Calculated properties

Q: What does HSE06+SOC give for hole-type charge carriers in PbZrO<sub>3</sub> (lead zirconium oxide) (P4mm)?
A: The absolute Seebeck coefficient S(T = 300 K) at doping level N = 1e+18 cm⁻³ is 499 uV/K, the absolute Seebeck coefficient S(T = 300 K) at doping level N = 1e+19 cm⁻³ is 302 uV/K, the absolute Seebeck coefficient S(T = 300 K) at doping level N = 1e+20 cm⁻³ is 125 uV/K and the absolute Seebeck coefficient S(T = 300 K) at doping level N = 1e+21 cm⁻³ is 33 uV/K.

Task: estimate the HSE06+SOC result for hole-type charge carriers in ordered Mg<sub>2</sub>Sn<sub>0.5</sub>Ge<sub>0.5</sub> (R-3m).
Answer: absolute Seebeck coefficient S(T = 300 K) at doping level N = 1e+18 cm⁻³ 165 uV/K, absolute Seebeck coefficient S(T = 300 K) at doping level N = 1e+19 cm⁻³ 171 uV/K, absolute Seebeck coefficient S(T = 300 K) at doping level N = 1e+20 cm⁻³ 87 uV/K and absolute Seebeck coefficient S(T = 300 K) at doping level N = 1e+21 cm⁻³ 31 uV/K

Q: What does HSE06+SOC give for electrons in Y3ScS6 (P21/m)?
A: The absolute Seebeck coefficient S(T = 300 K) at doping level N = 1e+18 cm⁻³ is -479 uV/K, the absolute Seebeck coefficient S(T = 300 K) at doping level N = 1e+19 cm⁻³ is -283 uV/K, the absolute Seebeck coefficient S(T = 300 K) at doping level N = 1e+20 cm⁻³ is -111 uV/K and the absolute Seebeck coefficient S(T = 300 K) at doping level N = 1e+21 cm⁻³ is -18 uV/K.

Q: What does HSE06+SOC give for conduction electrons in YRhTe (yttrium rhodium telluride) (F-43m)?
A: The absolute Seebeck coefficient S(T = 300 K) at doping level N = 1e+18 cm⁻³ is -317 uV/K, the absolute Seebeck coefficient S(T = 300 K) at doping level N = 1e+19 cm⁻³ is -158 uV/K, the absolute Seebeck coefficient S(T = 300 K) at doping level N = 1e+20 cm⁻³ is -132 uV/K and the absolute Seebeck coefficient S(T = 300 K) at doping level N = 1e+21 cm⁻³ is -40 uV/K.